Compound & Symmetry & Case & Functional & Remark & Result \\
\hline
Au & Fm-3m & - & RPBE on rescaled r2SCAN geometries & not checked against measurements & bulk ballistic conductance per unit area along [110] at 300 K 0.873 ×10¹⁵ S/m² \\
the aqueous cleavage of the Si-Br bond of SiH(SiH3)2-Br (a cluster model of silicon after a halogen's etch) by water & - & 3 further explicit waters, in pure water, associative path & B3LYP-D4/C-PCM & this method missed its lab check; rough, as its top isn't a saddle & Gibbs free energy increase at 25 °C between the two points that define the ωB97M-V barrier 26.6 kJ/mol \\
amorphous multicomponent oxide with In, Ga and Zn cations in a mole ratio of 1:3:6 & - & O atom (bonded to 2 Ga and 1 Zn; 3.90 Å from the defect) at an O vacancy (charge 0; the missing O was bonded to 2 Ga and 1 Zn; nearest metals Ga at 1.3 Å, Ga at 1.7 Å, Zn at 2.3 Å, Ga at 3.1 Å and Zn at 3.1 Å) & LAK on r2SCAN geometries & such values missed their lab check; a learned potential made the glass & C_Q(¹⁷O) 5.34 MHz \\
near-interface N vacancy in Si2N2O/Si(001) & - & 2.6 Å deep in the a-Si2N2O layer measured from interface 2, bonded to 3 Si & HSE06 & one site in one model; shallow levels aren't counted; the defect moves or rebonds away from this site; a lower state of another sort isn't counted & q(EF = E_VBM), Si 1 e; stable charge state at the Si CBM 0.00 e \\
Ir(111) with a quarter monolayer of O adsorbed at fcc hollows in a (2×2) pattern & - & Si atom (bonded to N and 3 C) of intact adsorbed SiMe3(NMe2), adsorbed at a surface density of 0.98 × 10¹⁴ per cm² & r2SCAN ΔSCF on r2SCAN+rVV10 geometries & not checked against measurements; at best metastable, as a reacted form is lower; the hole is probably overscreened in this small cell & core-level Si 2p3/2 binding-energy shift (relative to Si bonded to N and 3 C in gaseous SiMe3(NMe2), after adding the adsorbate-free surface's work function) 0.26 eV; final-state (screening) part of the Si 2p3/2 shift (relative to Si bonded to N and 3 C in gaseous SiMe3(NMe2), after adding the adsorbate-free surface's work function) -1.52 eV \\
a-Si3N4 with 4.3 NH2/nm² and 4.3 NH/nm² & - & etch step (*N)3Si(NH2) + H2O(g) → (*N)3Si(OH) + NH3(g) (H2O replacing NH2), four-coordinate Si site, Si-N = 1.72/1.75/1.77/1.77 Å in the initial state, 1.72 Å bond dissociates, 1.16 nm² periodic cell & r2SCAN+rVV10 & its edge-sharing tetrahedra may be unusually reactive; one patch of a glass that a learned potential made; one site of one small amorphous model; the surface is metastable, as it has a lower form & ZPE(separated products) − ZPE(separated reactants) 0.03 eV \\
alpha-quartz SiO2 & P3221 & interstitial Ir, charge +1, spin 1, about C2 symmetry, nucleus: O with 2 Si at 1.66 to 1.67 Å and 1 Ir at 2.08 Å, 2.08 Å from the atom with the most spin, mean of 2 alike & HSE06 & - & Fermi contact hyperfine coupling a_iso of ¹⁷O -0.08 MHz; electron–nuclear dipolar coupling constant T for ¹⁷O (A∥ = A_iso + 2T) -0.77 MHz; electric quadrupole interaction constant eQV_zz/h of O-17 5.84 MHz; nuclear quadrupole coupling asymmetry η 0.51; integrated spin magnetization in the atom's Voronoi volume 0.009 electrons; site-projected net spin of p character (PAW sphere) -0.004 electrons \\
gaseous LiH & - & name: lithium hydride & ωB97M-V//ωB97X-D3(BJ) & more diffuse functions might bind the anion more & adiabatic electron affinity 0.13 eV \\
a Si dangling bond (backed by three O) with added S near the interface of SiO2 on Si(001) & - & 3.1 Å into the amorphous SiO2 from interface 1 & r2SCAN & one site in one model; shallow levels aren't counted; a lower structure may be missing & single stable charge state over the full range of EF in the Si gap -1 e \\
CF2 adsorbed on amorphous Al2O3 with 7.2 OH per nm² & - & coverage 0.90 per nm², intact & RPBE-D3//r2SCAN+rVV10 & not checked against measurements; one small patch, and a learned potential made the glass; the surface is metastable, as it has a lower form; at best metastable, as a reacted form is lower in r2SCAN+rVV10; a bond of the surface opens & binding energy to the surface (negative if bound) -0.91 eV \\
thermal ALD of CoSi2 on Si-terminated CoSi2(111) from Co(iPr-dad)2, then SiH4, then H2 & - & doses: 10 Pa for 2 s then 100 Pa for 10 s then 100 Pa for 10 s, with 5 s purges, iPr-dad: 1,4-diisopropyl-1,4-diazabutadiene & a mean-field microkinetic model on optB88-vdW//rev-vdW-DF2 (worse than guessing on published processes) & this model missed its lab check; growth from the precursor alone may be false; the model has no sink for the precursor's carbon, so any that stays limits growth; no growth of CoSi2, with solid Si3N4 favoured; that may be false, as this functional puts deposition too far uphill; not yet steady & net Co growth per cycle at 300 °C 0.015 atoms/nm²; net Si growth per cycle at 300 °C 0.030 atoms/nm² \\
F-Si(111) surface with each top Si atom singly terminated & - & etch step (*Si)3SiF + H2O(g) → (*Si)2SiF(OH) + *SiH (H2O breaking the Si-Si back bond), computational cell spanning 1.15 nm² in the surface plane & rev-vdW-DF2//r2SCAN+rVV10 & not checked against measurements & reactant adsorption energy (negative if bound) -0.22 eV; relative energy of the product (separated reactants = 0) -0.23 eV \\
pseudomorphic Os overlayer on Ta(100) & - & - & r2SCAN+rVV10 & - & lattice mismatch strain of the film against bcc (100) at the same volume per atom (positive if the film is stretched) 8.7 % \\
an interstitial H2 molecule in amorphous InGaZnO4 (cooled at 270 K/ps) & - & Fermi level at the conduction band minimum, against H2 gas & HSE06 (relaxed in HSE06) & a learned potential made the glass; not checked against measurements & standard deviation of the formation energy of intact H2 over void-adjacent sites in charge state 0 0.12 eV \\
bare monoclinic HfO2(001) & - & ordered monolayer of the thiol C12H10S (R-SH → RS* + H*, R = biphenyl-4-yl, H* on a surface anion), 3.79 molecules per nm², 2 per cell & rev-vdW-DF2 & - & average number of bonds to the surface 2 per molecule; average S–Hf bond length (molecule–surface) 2.79 Å \\
gas-phase reaction TeH(NiPr2) → Te + HNiPr2 & - & - & ωB97M-V//PBE0-D3(BJ) & not checked against measurements; spin-orbit coupling is treated only roughly & enthalpy of reaction at 298 K 38.6 kJ/mol; ΔrG (298 K, 1 bar) -1 kJ/mol; ΔrG (500 K, 1 bar) -28 kJ/mol; ΔrG (700 K, 1 bar) -54 kJ/mol \\
amorphous Al2O3 layer between (110)-oriented molybdenum electrodes with an additional 6.2 oxygen atoms per square nanometre & - & Al atom (bonded to 6 O at 1.88 to 2.02 Å; 3.0 Å into the amorphous Al2O3 from the electrode's outer plane) in a stack & PBEsol ΔSCF on r2SCAN geometries & atoms' shifts narrowly missed their lab check; one small model of the interface; the stack has a lower, rebuilt form; the oxide's binding energies are probably too high & aluminum 2p photoelectron binding energy Eb below the Fermi level, calibrated to one experimental reference line 75.21 eV \\
amorphous multicomponent oxide with In, Ga and Zn cations in a mole ratio of 1:2:1 & - & O atom (bonded to 3 Ga; 3.35 Å from the defect) at an O vacancy (charge 0; the missing O was bonded to 2 Ga and 1 Zn; nearest metals Ga at 1.5 Å, Ga at 1.6 Å, Zn at 2.1 Å, Zn at 3.4 Å and Ga at 3.5 Å) & HSE06 on r2SCAN geometries & such values missed their lab check; a learned potential made the glass & C_Q(¹⁷O) 5.89 MHz \\
pair of neutral Si and Br atoms in vacuum & - & lowest-energy electronic solution found, vs. two non-interacting atoms & scalar-relativistic MP2 & not checked against measurements & interatomic potential at 1.8 Å -1.363 eV; interatomic potential at 2 Å -3.294 eV \\
MgO & Fm-3m & K on Mg's site, charge -1, no free-carrier scattering, 1e20 defects/cm³ & HSE06 (partly with r2SCAN force constants) + T-matrix and Boltzmann transport & the same calculation in r2SCAN missed its lab check on dopants that give free carriers; the defect's scattering is probably a little low & 200 K lattice thermal conductivity 66.1 W/(m K); 400 K lattice thermal conductivity 32.8 W/(m K); 600 K lattice thermal conductivity 21.5 W/(m K) \\
amorphous multicomponent oxide with In, Ga and Zn cations in a mole ratio of 4:2:3 & - & O atom (bonded to 3 In and 1 Zn; 3.49 Å from the defect) at interstitial H (charge +1; as a hydroxyl; nearest metals Zn at 2.4 Å, In at 2.4 Å, In at 2.7 Å, In at 2.8 Å and In at 3.0 Å) & r2SCAN & such values missed their lab check; a learned potential made the glass & C_Q(¹⁷O) 3.21 MHz; asymmetry parameter of the nuclear quadrupole interaction 0.20 \\
perovskite-structured GdScO3 & - & (001) film at +3% biaxial strain, space group Cc, pseudocubic axes a ≤ b & PBEsol & the same calculation in r2SCAN+rVV10 missed its lab check; r2SCAN+rVV10 missed a lab check of how strain shifts anatase's soft mode & polar soft-mode frequency ωSM along a 274 cm⁻¹; soft-mode frequency (E ∥ b) 274 cm⁻¹; polar soft-mode frequency ωSM along c 189 cm⁻¹; relative weight of the soft mode in the phonon part of the permittivity (E ∥ a) 0.29; soft-mode fraction of the ionic dielectric constant along b 0.28; soft-mode fraction of the ionic dielectric tensor component ε_ion,cc 0.16 \\
HfCl4 adsorbed on hydroxylated β-Ga2O3(010), with 5.8 terminal OH and 5.8 bridging OH per nm² & - & coverage 0.73 per nm², intact & r2SCAN+rVV10 & - & deformation energy of the surface 1.05 eV; deformation energy of the adsorbate 1.41 eV; E_int between the deformed adsorbate and surface -4.98 eV; dispersion component of the adsorption energy from the nonlocal correlation functional -0.47 eV; zero-point energy change upon adsorption (ΔZPE) 0.02 eV; maximum adsorbate vibrational wavenumber (harmonic approximation) 358 cm⁻¹ \\
h-BN & - & Co substituting for B & r2SCAN+rVV10 with HSE06 band edges & less sure for a partly filled d or f shell; the host's gap may be too narrow; this method missed its lab check & transition level ε(+/0) measured from the VBM 1.59 eV; transition level ε(+/0) measured down from the CBM 3.92 eV; transition level ε(0/−) measured from the VBM 2.93 eV; transition level ε(0/−) measured down from the CBM 2.58 eV; transition level ε(−/2−) measured from the VBM 5.18 eV; transition level ε(−/2−) measured down from the CBM 0.33 eV \\